Compound & Case & Theory & Remark & Result \\
\hline
SbBr3 adsorbed on hydroxylated α-cristobalite SiO2(101) with 4.9 single Si–OH groups per nm² & coverage 0.61 per nm², intact & HSE06-D3//r2SCAN+rVV10 & the same calculation in r2SCAN+rVV10 missed its lab check & E_ads (negative for stable adsorption) -0.89 eV \\
atomic nitrogen on hydrogen-terminated silicon (100) (2×1) with one hydrogen per dimer atom & coverage 0.85 per nm² & HSE06-D3//r2SCAN+rVV10 & not checked against measurements; the gap nearly closes, so it's sensitive to the cell and method; a bond of the surface opens & E_ads (negative for stable adsorption) -4.42 eV; adsorption energy relative to ½ N2 0.49 eV \\
CO on hydroxylated wz-ZnO(10-10) (3.0 terminal OH, 3.0 bridging OH, 3.0 H2O per nm²) & coverage 0.75 per nm², intact & RPBE-D3//r2SCAN+rVV10 & not checked against measurements; at best metastable, as a reacted form is lower in r2SCAN+rVV10 & E_ads (negative for stable adsorption) -0.20 eV \\
SiH2Cl2 adsorbed on bare W(110) & coverage 0.88 per nm², intact & vdW-DF2 & the same calculation in r2SCAN+rVV10 missed its lab check; at best metastable, as a reacted form is lower in r2SCAN+rVV10 & E_ads (negative for stable adsorption) -1.51 eV \\
ZnEt2 adsorbed on amorphous Si2N2O with 1.7 NH2, 3.4 OH and 3.4 NH per nm² & coverage 0.85 per nm², intact & RPBE-D3//r2SCAN+rVV10 & not checked against measurements; one small patch, and a learned potential made the glass; the surface is metastable, as it has a lower form & E_ads (negative for stable adsorption) -0.77 eV \\
H2/α-Al2O3(0001) (clean surface) & coverage 0.73 per nm², intact & rev-vdW-DF2//r2SCAN+rVV10 & - & E_ads (negative for stable adsorption) -0.18 eV \\
GeH4 adsorbed on amorphous HfO2 with 6.7 OH per nm² & coverage 0.84 per nm², intact & HSE06-D3//r2SCAN+rVV10 & not checked against measurements; one small patch, and a learned potential made the glass & E_ads (negative for stable adsorption) -0.53 eV \\
Al(CH3CH(CH2)CH3)2(N(CH3)2) adsorbed on Al-terminated γ-TiAl(110) & - & r2SCAN+rVV10//rev-vdW-DF2 & the same calculation in rev-vdW-DF2 missed its lab check; the slab's lower magnetic state isn't used & adsorption energy (negative values indicate binding) -1.99 eV; formation energy w.r.t. Al(s) + CH4(g) + NH3(g) + H2(g) 5.64 eV \\
3-hexyne adsorbed on β-Si3N4(0001) with 6.0 NH2 and 6.0 NH per nm² & coverage 0.67 per nm², intact & ωB97M-V//r2SCAN+rVV10 & not checked against measurements & E_ads (negative for stable adsorption) -0.56 eV \\
SiMe3(OEt) adsorbed on Ru(0001), with a quarter layer of O in hcp hollows (2×2) & coverage 0.99 per nm², intact & rev-vdW-DF2 & not checked against measurements & E_ads (negative for stable adsorption) -0.84 eV \\
1,3-cyclohexadiene molecule adsorbed on the (0001) surface of cobalt & chd: 1,3-cyclohexadiene & optB88-vdW//rev-vdW-DF2 & the same calculation in rev-vdW-DF2 missed its lab check & adsorption energy (negative values indicate binding) -1.60 eV; formation energy referenced to gas-phase CH4 and H2 4.90 eV \\
SiFI3/NiSi2(111) (Si-terminated) & - & r2SCAN+rVV10//rev-vdW-DF2 & the same calculation in rev-vdW-DF2 missed its lab check & adsorption energy (negative values indicate binding) -0.67 eV; E_f (vs. HF(g), SiH4(g), HI(g), H2(g)) -4.00 eV \\